Calculated properties

## Rh<sub>6</sub>SiB<sub>3</sub> (P2<sub>1</sub>/m, No. 11)
DFT (r2SCAN) results
shortest Rh–B distance: 2.04 Å
shortest Rh–Si distance: 2.38 Å

## Cd2PdNpO6 (C2/m)
r2SCAN+U results
number of electrons in occupied 5f states per Np atom: 3.6
Np 5f-band center vs. VBM (occupied states): -2.21 eV
number of electrons in occupied 2p states per O atom: 4.8
O 2p-band center vs. VBM (occupied states): -3.26 eV

## Co<sub>2</sub>Ir (P6/mmm, No. 191)
DFT (r2SCAN) results
L* value: 84
CIELAB a*: -1
b* (CIELAB color): 0.00
C* value in CIELAB color space: 1

## SrCu2Ge2 (I4/mmm)
DFT (r2SCAN) results
dip position in the reflection spectrum: 660 nm
reflectance at the dip: 33 %